Calculated properties

Crystal, Symmetry, Case, Method, Remark, Surface energy [J/m²], experimental value
Pt3W(100) surface, Pmmn, 9.1 Å thick film, AM05, doubtful: it includes the strain energy of another functional's geometry, 2.42, -
Cd6S2Se3Te, P31m, "(10-10) surface, 12.9 Å film", GGA-PBEsol, -, 0.33, -
SnTi6Sb2(10-10) surface, P-62m, 12.4 Å thick film, r²SCAN, -, 1.63, -
PtGaAl4, I41/amd, "(110) surface, 10.5 Å film", HSE, doubtful: it includes the strain energy of another functional's geometry, 1.34, -
ordered Mg0.5Cd0.25Zn0.25Te(11-20) surface, R3m, 11.2 Å thick film, r²SCAN, -, 0.32, -
Al6Cu5Rh(010) surface, Cmmm, 18.9 Å thick film, optB88-vdW, doubtful: it includes the strain energy of another functional's geometry, 1.00, -
sodium hexafluoroscandate(001) surface, P21/c, 4.1 Å thick film, r²SCAN, -, 0.53, -
IrMnCaGe2(100) surface, I-4m2, 4.0 Å thick film, LDA, doubtful: it includes the strain energy of another functional's geometry, 1.68, -
CuSr2(101) surface, I4/mcm, 10.3 Å thick film, rev-vdW-DF2, doubtful: it includes the strain energy of another functional's geometry, 0.46, -
AuPt3Sb8(0001) surface, R-3, 11.3 Å thick film, PET-OMat-S (machine-learned potential), -, 0.96, -
In2RhLa(001) surface, Cmcm, 11.9 Å thick film, r²SCAN, -, 1.17, -
InNiPtHf(110) surface, F-43m, 6.8 Å thick film, HISS+SOC, doubtful: it includes the strain energy of another functional's geometry, 1.64, -
Cs3Au2Br, P4/mmm, "(110) surface, 5.9 Å film", vdW-DF2, doubtful: it includes the strain energy of another functional's geometry, 0.21, -
fluorite ceria(111) surface, -, 12.5 Å thick film, r2SCAN+SOC, -, 0.86, "CeO2 (Fm-3m): mean surface energy = 1.16 J/m² (surface enthalpy, anhydrous surface, averaged over facets, calorimetry on nanoparticles)"
MgBaO2(100) surface, P4/nmm, 11.8 Å thick film, OFR2, -, 0.99, -
AlW(001) surface, Fd-3m, 10.9 Å thick film, mBEEF, -, 2.70, -